First-principles data

DFT (r2SCAN) predicts that Sc4PdGa12 [No. 229] has a scandium 3d density of states at the Fermi energy per eV per scandium atom of 0.35, a palladium 4d density of states at the Fermi energy per eV per palladium atom of 0.063, a gallium 4s density of states at the Fermi energy per eV per gallium atom of 0.044 and a gallium 4p density of states at the Fermi energy per eV per gallium atom of 0.12.

DFT (r2SCAN) gives Mn3Ni2Si [Fd-3m] a manganese 3d density of states at the Fermi energy per eV per manganese atom of 0.44, a nickel 3d density of states at the Fermi energy per eV per nickel atom of 0.45 and a silicon 3p density of states at the Fermi energy per eV per silicon atom of 0.36.

DFT (r2SCAN) predicts that Ni2PdPtGe2 [P4mm] has a nickel 3d density of states at the Fermi energy per eV per nickel atom of 0.19, a palladium 4d density of states at the Fermi energy per eV per palladium atom of 0.11, a platinum 5d density of states at the Fermi energy per eV per platinum atom of 0.084, a germanium 4s density of states at the Fermi energy per eV per germanium atom of 0.038 and a germanium 4p density of states at the Fermi energy per eV per germanium atom of 0.14.

r2SCAN+rVV10 predicts that hexagonal Ge2Sb2Te5 [No. 164] has a germanium 4s density of states at the Fermi energy per eV per germanium atom of 0.007, a germanium 4p density of states at the Fermi energy per eV per germanium atom of 0.022, an antimony 5s density of states at the Fermi energy per eV per antimony atom of 0.001, an antimony 5p density of states at the Fermi energy per eV per antimony atom of 0.13, a tellurium 5s density of states at the Fermi energy per eV per tellurium atom of 0.004 and a tellurium 5p density of states at the Fermi energy per eV per tellurium atom of 0.032.

DFT (r2SCAN) predicts that Au2CuGa [No. 38] has a gold 5d density of states at the Fermi energy per eV per gold atom of 0.078, a copper 3d density of states at the Fermi energy per eV per copper atom of 0.10, a gallium 4s density of states at the Fermi energy per eV per gallium atom of 0.098 and a gallium 4p density of states at the Fermi energy per eV per gallium atom of 0.31.

DFT (r2SCAN) predicts that Mo4MnSiB2 [No. 140] has a molybdenum 4d density of states at the Fermi energy per eV per molybdenum atom of 0.79, a manganese 3d density of states at the Fermi energy per eV per manganese atom of 0.61, a silicon 3p density of states at the Fermi energy per eV per silicon atom of 0.091 and a boron 2p density of states at the Fermi energy per eV per boron atom of 0.099.

DFT (r2SCAN) predicts that Ta3VRu2 [Cmmm] has a tantalum 5d density of states at the Fermi energy per eV per tantalum atom of 0.28, a vanadium 3d density of states at the Fermi energy per eV per vanadium atom of 0.96 and a ruthenium 4d density of states at the Fermi energy per eV per ruthenium atom of 0.28.

DFT (r2SCAN) gives Ti2Cu3Al [No. 194] a titanium 3d density of states at the Fermi energy per eV per titanium atom of 0.99, a copper 3d density of states at the Fermi energy per eV per copper atom of 0.12 and an aluminum 3p density of states at the Fermi energy per eV per aluminum atom of 0.35.